Mg2HgSe2S in Cmc21 / DFT-r2SCAN / E_form: -1.1 eV atom⁻¹
ordered Sn0.25Ge0.5Si0.25O2 in Cmmm, under uniaxial strain of -1.5% in the [100] direction / MACE-MPA-0 (machine-learned potential) / V/N: 10 Å³ per atom